DFT results

Task: estimate the r2SCAN result for Bi substituting for Ca in CaCuSb in P63/mmc (1 in 8).
Answer: ΔE_sub 3.6 eV